formula & symmetry & system & functional & mean atomic volume [A^3/atom] \\
\hline
Hg$_2$AuAg$_3$O$_8$ & P$\bar{1}$, triclinic & uniaxial [100] strain of +1% & SevenNet-0 (machine-learned potential) & 13.9 \\